Simulation summary

Task: estimate the HSE result for interstitial Cr in InAl3As4 [P-43m] (an ordered alloy) (remark: a lower state may be missing; a charge may not be stable; a further charge may be stable; this method missed its lab check).
Answer: highest stable charge q 2 e